Computed values

Crystal	Symmetry	System	Theory	Remark	Result
NaRuO₂	C2/m	-	r2SCAN+DMFT at 600 K, paramagnetic, with an assumed rate for phonons	-	electrical resistivity at 600 K from dynamical mean-field theory 581 micro-ohm cm
MnFe₅	Amm2	-	r2SCAN+DMFT at 600 K with a fixed double counting, paramagnetic, with an assumed rate for phonons	-	electrical resistivity at 600 K from dynamical mean-field theory 73 micro-ohm cm; Seebeck coefficient S of the paramagnetic phase at T = 600 K from DMFT -3 μV K⁻¹
Mn₄Co₃Ni₃Si₂	P-6m2	double counting: fixed, bands: r2scan, kelvin: 600	r2SCAN+DMFT at 600 K with a fixed double counting, paramagnetic, with an assumed rate for phonons	-	electrical resistivity at 600 K from dynamical mean-field theory 125 micro-ohm cm; Seebeck coefficient S of the paramagnetic phase at T = 600 K from DMFT 5 μV K⁻¹
CuRuO₄	Pnc2	-	r2SCAN+DMFT at 600 K, paramagnetic, with an assumed rate for phonons	with mostly assumed scattering	electrical resistivity at 600 K from dynamical mean-field theory 160 micro-ohm cm; DFT+DMFT thermopower S(600 K) 14.9 μV K⁻¹